With r2SCAN+rVV10, we obtain for NaSbTeS (space group R3m) an average Bader volume of Na of 9.8 Å^3, an average Bader volume of Sb of 22.7 Å^3, an average Bader volume of Te of 41.8 Å^3 and an average Bader volume of S of 32.0 Å^3.
Calculations on SrLaAlS₄ (space group P2₁/m) with r²SCAN (remark: elastically unstable) yield a 11 component of the elastic stiffness tensor in Voigt notation of 92.3 GPa, a 12 component of the elastic stiffness tensor in Voigt notation of 21.7 GPa, a 13 component of the elastic stiffness tensor in Voigt notation of 32.7 GPa, a 22 component of the elastic stiffness tensor in Voigt notation of 65.5 GPa, a 23 component of the elastic stiffness tensor in Voigt notation of 18.9 GPa and a 33 component of the elastic stiffness tensor in Voigt notation of 95.9 GPa.
With r²SCAN, we obtain for BaScCo₄P₄ (space group P4/mmm) a compression modulus of 110 GPa.
With r²SCAN, we obtain for ordered Pd₈Sb₀.₅P₂.₅ (space group P1̄) a density of states at the Fermi level of 0.39 per eV per atom.
Calculations on Sr₆PtAg₅ (space group Cmmm) with r²SCAN yield a real permittivity ε′ at 633 nm of -0.17 and an absorptive part ε_2 of the complex permittivity for 633 nm light of 11.
With r²SCAN, we obtain for BaIn11 (space group I41/amd) a d_NN(In–In) of 3.00 angstrom and a closest Ba–In contact distance of 3.90 angstrom.
Calculations on Hf3TaRu2 (space group P4/mmm) with r²SCAN (remark: metallic, and in good metals electrons carry most of the heat) yield a ratio of bulk to shear moduli (K/G) of 1.97, a longitudinal speed of sound of 4.62 km s⁻¹, a transverse acoustic velocity of 2.54 km s⁻¹, a mean sound velocity v_m of 2.84 km s⁻¹, a Debye temp. of 323 K and a κ_L,min of 0.79 W/m·K.
With r2SCAN with spin–orbit coupling, we obtain for LiYSeS (space group R3m) a spin-splitting energy ΔE (VB) of 19 meV and a conduction-band spin splitting Δ_c of 0.00 meV.
Calculations on Cr₅CoRh₆ (space group Immm) with r²SCAN yield an average QTAIM charge of Cr of 0.83 e, an average QTAIM charge of Co of 0.22 e and an average QTAIM charge of Rh of -0.73 e.
With r2SCAN+rVV10, we obtain for C₁₁H₁₀BF₂IN₂ (space group P1̄) a splitting of the top two valence bands of 0.01 eV.
Calculations on Ag3Au8In (space group P2/m) with r²SCAN yield a 450 nm reflectance of 48 %, a 550 nm reflectance of 74 %, a 633 nm reflectance of 86 % and a 650 nm reflectance of 87 %.
Calculations on Y₃Cu₆Sn₅ (space group Immm) with r²SCAN yield an yttrium 4d density of states at the Fermi energy per eV per yttrium atom of 0.51, a copper 3d density of states at the Fermi energy per eV per copper atom of 0.073, a tin 5s density of states at the Fermi energy per eV per tin atom of 0.025 and a tin 5p density of states at the Fermi energy per eV per tin atom of 0.22.
Calculations on C₄H₄CuN₂O₄Re (space group P2₁/c) with r2SCAN+rVV10 shifted to the HSE06 gap yield a theoretical energy difference ΔE (absorption onset minus band gap) of 0.18 eV, an energy at which direct absorption first reaches 10 per micrometre of 2.75 eV, a direct-transition absorption coefficient α(589 nm) of 0.00 per μm and an ideal PCE at 0.5 μm absorber thickness (direct transitions only) of 12.7 %.
Calculations on RbBa2PuO6 (space group P21/c) with r²SCAN yield an E above hull of 0.0 meV/atom, a cohesive energy (E_coh) of 5.25 eV atom⁻¹, a crystallographic density D_x of 6.28 g/cm³ and an E_form (SOC) of -2.801 eV atom⁻¹.
With r²SCAN, we obtain for BaSr₂Re₂O₉ (space group R3̄m) a N(E_F) including spin-orbit coupling of 0.31 per eV per atom.
Calculations on RbKTeO₄ (space group Ama2) with r²SCAN yield a Rb 4p orbital occupancy per atom of 6.0, a Rb 4p-band center vs. VBM (occupied states) of -8.32 eV, a K 3p orbital occupancy per atom of 6.0, a K 3p-band center vs. VBM (occupied states) of -10.63 eV, a Te 5s orbital occupancy per atom of 0.7 and a Te 5s-band center vs. VBM (occupied states) of -7.43 eV.
Calculations on Ca₆Al₂Bi (space group Immm) with r²SCAN yield a maximum ρλ over the transport axes of 59.1 ×10⁻¹⁶ Ω m².
Calculations on LiCo(CO₃)₂ (space group R3̄) with r2SCAN+U yield a density-of-states mass of conduction electrons of 18 m0, an electron effective density of states (Nc) at room temperature of 1.9e+21 cm⁻³, an energy difference between the first and second conduction bands of 0.09 eV, a hole effective mass of 3.1 m0, a hole density-of-states effective mass of 13 m0 and a VB effective density of states at room temperature of 1.2e+21 cm⁻³.
Calculations on Ba₂Zn₂P₃ (space group C2/m) with r2SCAN+rVV10 yield a Ba 5p orbital occupancy per atom of 6.0, a Ba 5p-band center vs. VBM (occupied states) of -13.58 eV, a Zn 3d orbital occupancy per atom of 10, a Zn 3d-band center vs. VBM (occupied states) of -7.50 eV, a P 3p orbital occupancy per atom of 4.7 and a P 3p-band center vs. VBM (occupied states) of -2.70 eV.
Calculations on Ba2MgPuS5 (space group Cmc21) with HSE yield a theoretical smallest valence-to-conduction band separation at the same k-point of 1.67 eV.
Calculations on AlVMoO₆ (space group P4₂nm) with r2SCAN+U yield a theoretical band-gap energy of 1.29 eV.
Calculations on ScCoRhIn (space group F4̄3m) with r²SCAN yield a d ln μ/d ln V of the magnetic moment μ of 1.90 and a B of 131 GPa.
With r²SCAN, we obtain for MnPdS₄ (space group Imma) a band-gap shift per unit pressure of -51.3 meV/GPa, a theoretical ∂E_g/∂(ln V) of 2.58 eV, a theoretical dE_g^dir/d ln V of 4.16 eV, a d ln μ/d ln V of the magnetic moment μ of 0.75 and a B of 50.3 GPa.
Calculations on CeMgI₆ (space group P3̄1m) with r2SCAN+rVV10 yield an average QTAIM charge of Ce of 1.84 e, an average QTAIM charge of Mg of 1.67 e and an average QTAIM charge of I of -0.58 e.